crystal; symmetry; case; theory; remark; result
P21/c monoclinic phase of Hf₀.₅Zr₀.₅O₂ with Sc dopants at 12.5% of cation sites and charge-neutralizing O vacancies at 3.12% of sites; -; Hf₁₄Zr₁₄Sc₄O₆₂ SQS supercell, one configuration, matched to the polar phase's (001) plane at -2% biaxial strain, own lowest-energy orientation; DFT (PBEsol); not checked against measurements; "direction-averaged clamped-strain static permittivity 17.8; static permittivity normal to the film at fixed strain, with its long axis along the film's normal and its twofold axis in the film's plane 15.9; mean optical dielectric constant 5.06; ε_min^S (static, smallest principal value) 15.5; intermediate principal static dielectric constant at constant strain 18.7; largest principal static dielectric constant at fixed strain 19.1"
a-InGaZnO₄; -; "H atom (of a hydroxyl; nearest O at 0.969 and 2.47 Å; its O has Zn at 2.08 Å (which has 4 O), In at 2.22 Å (6 O), Zn at 2.26 Å (5 O)) at interstitial H (charge -1; as a hydroxyl; nearest metals Zn at 2.4 Å, Zn at 2.5 Å, In at 2.6 Å, Zn at 3.0 Å and Ga at 3.4 Å)"; r2SCAN meta-GGA; "such values missed their lab check, which had only other elements; a learned potential made the glass; metals trap two of the electrons, and in HSE06 such forms are almost never as stable as charge +1"; "C_Q(²H) 0.296 MHz; quadrupole asymmetry parameter η 0.04"
bare Ru(0001); -; "reaction [C2H3O2]* + AlMe3 → Me* + [C2H3O2]AlMe2* (AlMe3 = trimethylaluminium) at a full inhibitor layer of acetic acid (bound by AcOH → C2H3O2* + ½ H2; 7.6 per nm²), 1.57 nm² cell, gas at 10 Pa"; transition-state theory on optB88-vdW//r2SCAN+rVV10; "not checked against measurements; a chelated product may be lower; with estimated vibrations"; log10(k_−1/s⁻¹) for the reverse step at 250 °C -4.3
clean (100)-oriented TiN surface; -; intact adsorbed H2O2, adsorption density 0.86 nm⁻²; r2SCAN on r2SCAN+rVV10 geometries; at best metastable, as a reacted form is lower; electron work function (EWF) with adsorbate 3.01 eV
beta-Ga2O3; C2/m; Co on Ga's site, charge +1, spin 1/2, on the Ga site with 6 O at a mean 2.00 Å, about Cs symmetry, nucleus: O with 1 Co at 1.87 Å and 2 Ga at 1.87 to 1.99 Å, 1.87 Å from the atom with the most spin, mean of 2 alike; r2SCAN on HSE06 geometries; the sign means little, as η is near 1; ¹⁷O NQCC 6.18 MHz
CHCF2 adsorbed on Ir(111); -; -; rev-vdW-DF2; this method missed its lab check; formation energy w.r.t. CH₄(g) + HF(g) + H₂(g) 2.64 eV
clean (110)-oriented RuAl surface; -; "C atom (in CH3; bonded to 3 H, and to 2 Ru of the surface) of reacted GaMe3 (split into CH3Ga (on Ru), CH3 (on Ru) and CH3 (on Al and Ru)), adsorption density 1.00 nm⁻²"; RPBE ΔSCF on r2SCAN+rVV10 geometries; "not checked against measurements; other products may be lower"; C 1s core-level shift relative to C bonded to 3 H and Ga in gas-phase GaMe3, with the work function of the adsorbate-free surface added -1.02 eV
β-Si3N4(0001) with 6.0 NH2 and 6.0 NH per nm²; -; "N atom (in C4H14N3Zr; bonded to 2 H and Zr; accepting an H bond from N) of the adsorbed product of the step N-Zr(NMe2)3* + NH3 → N-Zr(NH2)(NMe2)2* + HNMe2 (earlier: Zr(NMe2)4 binds at N-H and loses NMe2 as HNMe2), coverage 0.67 per nm²"; r2SCAN ΔSCF on r2SCAN+rVV10 geometries; "its lab check passed, but had no case like this; the product may have lower forms"; "binding energy Eb of the nitrogen 1s level with respect to the vacuum level of the surface without adsorbates (calibrated to one measured line) 401.05 eV; ΔEB(N 1s) relative to the substrate line 0.63 eV; N 1s initial-state shift vs. the substrate line 0.00 eV; ΔBE_final(N 1s) vs. substrate peak 0.63 eV"
diamond cubic Si; Fd-3m; Fe on Si's site, net spin 3 μB at charge +1 and 4 μB at charge 0; HISS; "a lower electronic state was found; the spin is unsure; such values missed their lab check"; "vertical PL energy, conduction band electron captured by the defect at q = +1 1.17 eV; vertical absorption energy for exciting an electron from the defect at charge 0 to the conduction band 1.34 eV; vertical emission energy for radiative hole capture at charge state 0 0.08 eV; vertical photoionization energy for hole emission from charge state +1 0.25 eV"
α-cristobalite SiO₂(101) with 4.9 Q³ silanols/nm²; -; "surface O atom (bonded to H and Si, and to Hf of the adsorbate; level with the adsorbate-free surface's top heavy atom) beside the adsorbed product of the step O-Hf(NEtMe)3* + NH3 → O-Hf(NH2)(NEtMe)2* + HNEtMe (earlier: Hf(NEtMe)4 binds at O-H and loses NEtMe as HNEtMe), adsorption density 0.61 nm⁻²"; PBEsol ΔSCF on r2SCAN+rVV10 geometries; "its lab check passed, but had no case like this; the product may have lower forms"; "binding energy Eb of the oxygen 1s level with respect to the vacuum level of the surface without adsorbates (calibrated to one measured line) 538.86 eV; ΔEB(O 1s) relative to the substrate line 0.91 eV"
CH3NH2 adsorbed on Mo(111); -; -; rev-vdW-DF2; -; "adsorption zero-point energy difference, adsorbed minus free state 0.07 eV; net QTAIM charge on the adsorbate 0.03 e; work function change upon adsorption at one adsorbate per 1.2 nm² -0.67 eV; maximum harmonic vibrational wavenumber of the adsorbate 3387 1/cm"
otherwise H-covered GaN(0001), with one Sc atom in the nearest like top site that isn't bonded to the site; -; reaction CH3* + H* → CH4(g) (recombinative desorption) at two neighbouring top atoms (Ga-CH3 and Ga-H), H on three top atoms in four, 1.05 nm² cell; RPBE//r2SCAN+rVV10; "r2SCAN+rVV10 missed its lab check on barriers; the surface rearranged as it relaxed"; "energy barrier 3.36 eV; backward barrier from the adsorbed products 0.70 eV"
vacuum-separated HfO₂ (011) slab containing 6 cation planes and constructed from the non-centrosymmetric orthorhombic structure (space group Pca2_1); -; P along c, adsorption of 1 OH⁻ on the P+ surface and 1 H⁺ on the P− surface per 37 Å²; HSE06 on r2SCAN+rVV10 geometries; not checked against measurements; "E_surf (mean of both faces, relative to the crystal and free H2O at 0 K) 1.13 J m-2; energy with respect to the bulk monoclinic (P21/c) phase and isolated H₂O at 0 K 509.8 meV per cation; energy of the parent bulk crystal relative to the bulk monoclinic (P21/c) phase 72.4 meV per cation; energy of reaction of the pristine film with H₂O, per charge pair formed on its faces (negative if exothermic) -3.075 eV"
reaction Al(CH3)2Cl* → Al(CH3)Cl* + CH3* on Al/Co-terminated CoAl(110) precovered with 1.9 (EtCp) per nm²; -; surface cell area 1.6 nm²; r2SCAN+rVV10//rev-vdW-DF2; "the same calculation in rev-vdW-DF2 missed its lab check on clean surfaces' barriers; the slab's lower magnetic state isn't used"; transition-state energy referenced to the vapour-phase reactant -1.54 eV
wurtzite AlN with 4.17% B and 4.17% Gd on the cation sublattice; -; zero external stress, random alloy modelled by one Al₄₄B₂Gd₂N₄₈ SQS; r2SCAN meta-GGA; -; stiffened longitudinal acoustic velocity along c 10.40 km s⁻¹
Cl⁻ production by DEA to gas-phase SnHCl₃ with SnHCl₂ as the neutral fragment; -; -; PBE0-D3(BJ)//ωB97X-D3(BJ); not checked against measurements; thermochemical threshold at 0 K 0.16 eV